## lanthanum lutetium oxide (LaLuO3) (Pnma), +2% uniaxial strain along [100], other dimensions held
r2SCAN meta-GGA results
⟨d_NN⟩: 2.251 Å
shortest O nearest-neighbour distance: 2.215 Å
largest O–ligand distance in the first coordination shell: 2.555 Å

## ordered InAs0.2Sb0.8 (Imm2)
r2SCAN meta-GGA results
cell volume per atom: 34 Å^3/atom